Computed values

Formula; Symmetry; Case; Theory; Remark; Result
reaction HfCp2N* + H* → HfCpN* + CpH* on Hf/N-terminated HfN(100); -; -; harmonic transition-state theory on RPBE//rev-vdW-DF2; "an adsorbate's ring lies on the surface, and has nearly left its metal; the saddle is only one stage's, and another may be higher; the barrier may be far too high, as the path may not begin at the reactant's lowest pose; DFT didn't follow the whole path"; "log10 k_fwd (s⁻¹ per site, unit coverages) at 200 °C -7.8; log10 k_fwd (s⁻¹ per site, unit coverages) at 300 °C -4.1; log10 k_fwd (s⁻¹ per site, unit coverages) at 400 °C -1.5"
metallic rhodium; #225; cleavage along a (111) plane decorated with O interstitials, O areal density 4.0 nm⁻², i.e. 1 per 4 in-plane primitive cells, uncharged cell, interlayer spacing 2.19 Å at the cut; RPBE on rescaled r²SCAN geometries; "not checked against measurements; may be of another magnetic state"; "segregation energy per O atom from the bulk to the relaxed fracture surface (negative for an embrittler) -3.21 eV; relative change in relaxed W_sep vs. the pure crystal -54.8 %; Griffith work of fracture after relaxation (both fracture surfaces together) 1.654 J/m^2"
diffusion of C along the (112̄1)[11̄00] symmetric tilt GB in hcp Ru; -; -; r²SCAN; this method missed its lab check; "energy of substitutional C relative to the lowest-energy C configuration there 1.25 eV; energy of interstitial C above the most favourable C configuration there 0.00 eV"
interstitial O defect in the near-interface region of an amorphous HfO₂/monolayer MoS₂ stack; -; 0.0 Å into the monolayer MoS2 from interface 2, bonded to 1 Hf + 1 S at charge 0, bonded to 1 Hf + 1 S at charge -2; r²SCAN+rVV10; "one site in one model; a metastable level in HSE06; includes a wider rearrangement of the stack; not converged with the cell's size; the same calculation in HSE06 missed its lab check"; "ε(0/-1) − E_VBM (monolayer MoS₂) 1.65 eV; ε(-1/-2) − E_VBM (monolayer MoS₂) 1.65 eV"
clean RuAl(110) surface; -; "C atom (bonded to 2 H and 2 C; one of 2 alike) of intact adsorbed (benzene)(1,3-cyclohexadiene)ruthenium, coverage 1.00 × 10¹⁴ cm⁻²"; r²SCAN on r²SCAN+rVV10 geometries; "partly dissociated, with a bond stretched by over 18%; at best metastable, as a reacted form is lower"; "Bader atomic charge q(C) in the electronic ground state -0.01 e; final-state Bader charge of C, including the core-hole charge -1.06 e; initial-state C 1s CLS range over like atoms (max − min) 0.16 eV"
indium(III) antimonide; #216; interstitial Li atom at an intrinsic stacking fault (ISF) on (111), charge state +1, relative to its most stable bulk site on the lower-energy side of the polar fault; r²SCAN (VASP); "not checked against measurements; uncertain by about 0.005 eV from the potential step across the fault"; "site energy at 1.6 Å from the fault center toward the anion face, next to 3 Sb 0.091 eV; E_site (2.1 Å from the fault midplane toward the cation face, neighbors: 3 Sb + 3 In) 0.095 eV; E_site (3.8 Å from the fault midplane toward the cation face, neighbors: 3 Sb + 3 In) 0.302 eV; E_site (5.2 Å from the fault midplane toward the cation face, neighbors: 4 In + 6 Sb) 0.152 eV; site energy at 5.2 Å from the fault center toward the anion face, next to 4 Sb -0.006 eV; E_site (5.7 Å from the fault midplane toward the cation face, neighbors: 3 Sb + 3 In) 0.304 eV"
α-cristobalite SiO₂(101) at a hydroxyl coverage of 4.9 nm⁻² (one OH per silanol Si); -; "reaction O-Ti(C5H5)(NMe2)2* + NH3 → O-Ti(C5H5)(NH2)(NMe2)* + HNMe2 (co-reactant's ligand exchange; following O-H* + TiCp(NMe2)3 → O-Ti(C5H5)(NMe2)2* + HNMe2; the grafted Ti is bonded to one O of the surface), calculated in a cell of 1.63 square nanometers"; rev-vdW-DF2//r²SCAN+rVV10; not checked against measurements; "E(pre-reaction complex) − E(surface) − E(gas-phase reactant) -0.72 eV; reaction energy from separated reactants to separated products 0.23 eV; reaction energy at the best site found, after byproduct desorption and relative to the separated reactants -0.05 eV; E(adsorbed products before desorption) − E(separated reactants) -0.01 eV; desorption energy of the gaseous byproduct 0.25 eV"
amorphous In-Ga-Zn oxide (In:Ga:Zn = 1:3:6); -; H on metal at interstitial H (charge -1); HSE06 on r²SCAN geometries; "such values missed their lab check, which had only other elements; a learned potential made the glass; some sites include a lasting rearrangement of the glass; most sites probably have a lower form"; "²H C_Q magnitude (mean of 32 sites) 0.061 MHz; unsigned quadrupolar coupling C_Q of the ²H nucleus, lowest value among 32 sites 0.038 MHz; highest absolute value of C_Q(²H) across 32 sites 0.078 MHz; site-to-site variation in the absolute ²H quadrupole coupling constant C_Q (1σ, 32 sites) 0.013 MHz; ⟨abs(C_Q)⟩ of ²H over 6 sites bonded to 1 Ga and 1 Zn 0.062 MHz; ⟨abs(C_Q)⟩ of ²H over 4 sites bonded to 1 In and 1 Zn 0.068 MHz"
Mo((CH₃)₃CN)2Cl₂* → Mo((CH₃)₃CN)2Cl* + Cl* on Mo(110) with 14.3 Zn nm⁻² preadsorbed; -; 1.75 nm² of surface per periodic cell; harmonic transition-state theory on r²SCAN+rVV10//rev-vdW-DF2; "the same calculation in rev-vdW-DF2 missed its lab check on clean surfaces' barriers; may be too fast, as any rise to the separated fragments isn't counted"; log₁₀ of the surface reaction probability per collision from the gas phase at 300 °C 0.0
copper; #225; brittle cleavage along a (100) sheet of Ni solutes occupying Cu lattice sites, Ni areal density 3.92 nm⁻², i.e. 1 per 4 in-plane primitive cells, uncharged cell, interlayer spacing 1.79 Å at the cut; r²SCAN; this method missed its lab check; "segregation energy per Ni atom from the bulk to the relaxed fracture surface (negative for an embrittler) 0.38 eV; relative change in relaxed W_sep vs. the pure crystal 6.9 %"
HZO; #7; Y_Zr-Al_Zr pair, polar orthorhombic phase, Hf and Zr in alternate (001) planes, charge -1, spin 1/2, about C1 symmetry, nucleus: Al with 6 O at 1.91 to 2.01 Å, part of the defect, 1.91 Å from the atom with the most spin; PBEsol on HSE06 geometries; "this charge is never the stable one; the isotropic part lacks core polarization"; "isotropic ²⁷Al HFCC -24.1 MHz; ²⁷Al anisotropic hyperfine constant b (A∥ = a + 2b) 0.81 MHz"
La₂Si₂O₇ in non-crystalline form; -; reaction Si-O + HF → Si-F + H-O of one molecule with one Si-O bond, at one 1.63 Å bond of the attacked SiO4 unit, selected for low transition-state energy, the leaving O bound to 1 Si and 2 La at 94° and 133° from the bond; rev-vdW-DF2 on r²SCAN+rVV10 geometries; "the same calculation in r2SCAN+rVV10 missed its lab check on reaction energies; a learned potential made the glass; other bonds change too; the search is unsure in glasses with a metal; the molecule splits at another bond first; the attacked bond doesn't fully break"; reaction energy relative to the gas-phase molecule and the pristine glass (negative = exothermic) -0.41 eV
gallium occupying an arsenic lattice site near the interface of Al₂O₃ on As-terminated GaAs(001); -; 1.5 Å into the GaAs from interface 2, the lower As-terminated (001) face of GaAs against Al2O3, at a site bonded to 1 Al + 1 As + 2 Ga; r²SCAN; "one site in one model; shallow levels aren't counted; includes a wider rearrangement of the stack"; "most stable defect charge state with the Fermi energy at the valence-band maximum of GaAs 2 e; most stable defect charge when the Fermi energy is at the bottom of the GaAs conduction band -2 e"
zinc(II) oxide; #186; WZ, isotropic in-plane tensile strain in (0001), out-of-plane σzz = 0; r²SCAN; -; stiffness of the softest long-wavelength acoustic mode at 5.5% biaxial strain 18.3 GPa
monoclinic ZrO2; P21/c; Sc on Zr's site next to a vacancy of O, charge +2, spin 1/2, on the O site with 3 Zr at a mean 2.09 Å, about C1 symmetry, nucleus: Zr with 7 O at 2.05 to 2.36 Å, 2.36 Å from the atom with the most spin; PBEsol on HSE06 geometries; the isotropic part lacks core polarization; ⁹¹Zr anisotropic hyperfine coupling constant b (A∥ = a + 2b) -0.80 MHz
germanium; -; Oᵢ-P_Ge pair, at the measured lattice, charge +1, Cs symmetry, local vibrational mode: the 4th highest of 4, an asymmetric Ge-P-Ge stretch; r²SCAN; -; ω_harm 373 1/cm
cubic Y2O3; Ia-3; interstitial Fe, in the lowest form on its migration path; r²SCAN; "a rival form or path lies close; not checked against measurements"; defect relaxation volume for q = 0 6.0 Å^3
a shorted capacitor of wurtzite Zn0.67Mg0.33O (0001) between Ta(110) electrodes; -; 8 cation planes thick, ordered alloy with zigzag chains of the rarer cation, bcc Ta strained to fit the film, single domain, at the interface that the polarization points toward; r²SCAN+rVV10; "not checked against measurements; an interface reacted; the film reconstructed here"; "density of atomic contacts across the interface between film-side O and electrode-side Ta 12.2 per nm²; shortest O(film)–Ta(electrode) distance 2.04 angstrom; mean contact distance between the film's oxygen and the electrode's tantalum atoms 2.18 angstrom; density of atomic contacts across the interface between film-side Zn and electrode-side Ta 22.0 per nm²; shortest Zn(film)–Ta(electrode) distance 2.71 angstrom; mean contact distance between the film's zinc and the electrode's tantalum atoms 2.96 angstrom"
O₂Si-back-bonded Si dangling bond near the SiO₂/Si(001) interface of model 2; -; 0.9 Å into the amorphous SiO2 from interface 1, total charge 0, reaction: Si-F + H2O → Si-OH + HF; RPBE + transition-state theory with a kT/h prefactor; "one path at one site in one model; the products have a lower arrangement; not checked against measurements"; "log10 of the reverse-reaction rate per second with zero-point vibrational energy correction, 125 °C 0.9; log10 of the reverse-reaction rate per second with zero-point vibrational energy correction, 400 °C 6.0"
Ge(001) with an overlayer of GeO₂; -; "Ge atom (bonded to 3 Ge at 2.46 to 2.52 Å; 0.0 Å from the defect's centre; 0.6 Å into the Ge from the interface) at a Ge dangling bond (backed by three Ge) (charge -1; 0.6 Å into the Ge from the interface) in a stack"; PBEsol ΔSCF on HSE06 geometries; "atoms' shifts narrowly missed their lab check; one small model of the interface"; "ΔBE (Ge 2p, same atom, with defect minus without) -0.78 eV; initial-state Ge 2p binding energy shift relative to the same atom in the defect-free structure -0.68 eV; core-hole screening contribution to the Ge 2p shift with respect to the same atom in the absence of the defect -0.10 eV"
gallium(III) arsenide; -; Vac_As-Be_Ga pair, charge +1, spin 1/2, about Cs symmetry, nucleus: Be with 3 As at 2.20 to 2.21 Å, part of the defect, 4.4 Å from the atom with the most spin; HSE06; this charge is never the stable one; "smallest-magnitude principal ⁹Be hyperfine value -0.76 MHz; middle in absolute value of the three ⁹Be principal hyperfine couplings -0.78 MHz; ⁹Be hyperfine eigenvalue with the largest magnitude -1.46 MHz"
reaction H2* → 2 H* on Al-terminated Al3Ti(110) precovered with 3.6 N(CH3)2 per nm²; -; 1.4 nm² of surface per periodic cell; r²SCAN+rVV10//rev-vdW-DF2; not checked against measurements; reaction energy relative to isolated adsorbed species, without coadsorbate interactions -0.73 eV
F-43m GaAs with [Sb_As] = 1.4×10²¹ cm⁻³ (6.25% of As sites); -; neutral dopants in a periodic supercell, undoped r2SCAN lattice parameters, without SOC; TASK on r²SCAN geometries; the same calculation in HSE06 missed its lab check; theoretical doping-induced band gap change between the host-like band edges -0.005 eV
hafnium dioxide; #29; Si_Hf-F_O pair, charge 0, spin 1/2, on the O site with 3 Hf at a mean 2.10 Å, about C1 symmetry, nucleus: O with 3 Hf at 2.06 to 2.11 Å, 3.0 Å from the atom with the most spin; HSE06; "this charge is never the stable one; the electron may be partly the host's own"; Np↑ − Np↓ in the atom's PAW sphere 0.016 electrons